Computed values

formula, space group, case, method, remark, result, observed
rhombohedral Ga2BaI6, R3, -, r²SCAN+rVV10, -, net magnetization 0.00 μB/atom, -
RbRuS2, C2/c, (010) surface, r2SCAN, -, VBM depth below vacuum 3.47 eV, -
RuGa2, Fm-3m, (111) surface, r²SCAN+rVV10, -, vacuum work function 4.69 eV, -
cubic Rh3ZrB, Pm-3m, (100) facet, "RPA, on RPBE's structures", -, adsorption energy of CO in the random phase approximation -1.73 eV, -
orthorhombic Rh4La3Ge4, Immm, (105) facet, r2SCAN, -, surface energy σ 1.20 J/m², -
ScAsO3, P21/m, -, G0W0 with the Bethe-Salpeter equation (from r²SCAN), "estimated for the indirect exciton, with the direct one at 5.63 eV", calculated optical gap E_opt from G_0W_0 plus the Bethe-Salpeter equation 5.30 eV, -
cubic Mg6GeO8, Fm-3m, (100) facet, r2SCAN, "on (100), N next to Mg, H to O", "energy of NH3 fragments coadsorbed on neighboring sites, in the trial's functional -2.40 eV", -
monoclinic Al2Ca3P4, C2/c, -, a search for surface states (r²SCAN), -, calculated extent of unoccupied surface states into the band gap 0.00 eV; calculated intrusion of filled surface bands into the bulk gap 0.00 eV; calculated part of the energy gap Eg taken up by surface states 0.00 eV, -
hexagonal AlNb2B6, P6/mmm, -, r2SCAN, -, mean atomic volume 8.9 Å³ per atom, -
GaAl2P3, Cc, (010) surface, r²SCAN+rVV10, -, VBM depth below vacuum 5.87 eV, -
hexagonal table salt (NaCl), P63/mmc, -, r2SCAN, -, density 1.80 g/cm^3; energy relative to the most stable decomposition products 59 meV/atom; E_coh per atom 3.23 eV per atom, "NaCl (Fm-3m): density 2.165 g/cm³ (printed as relative density), cohesive energy 153 kcal/mol, or 3.32 eV per atom (six-coordinate structure)"
orthorhombic Hf3O3N2, Cmcm, Sc_Hf, "derived from HSE06, and from the study of a defect (r²SCAN, against HSE06's band edges)", -, "energy distance of the dopant acceptor level from the valence or conduction band edge, whichever is closer 0.62 eV", -
tetragonal ordered Hf0.5Zr0.5O2, P-4m2, Mg_Hf, "the study of a defect (r²SCAN, against HSE06's band edges)", -, "defect formation energy (DFE) with EF at the center of the band gap, under defect-favoring growth conditions -0.21 eV", -
monoclinic Sn4Zr3Sb2, C2, (20-1) facet, r2SCAN, -, vacuum work function 4.05 eV, -
monoclinic dibismuth trimolybdenum dodecaoxide (Bi2Mo3O12), P21/c, H_i, "r²SCAN, against HSE06's band edges", -, "ΔE_form(H_i, q = +1, EF = E_VBM) for a H2 gas reservoir -2.07 eV", -
Al2SbP, I-42d, -, "an optimally tuned hybrid (PBE-based, with a spin-orbit correction)", -, min. direct gap minus Eg (optimally tuned hybrid DFT) 0.00 eV, -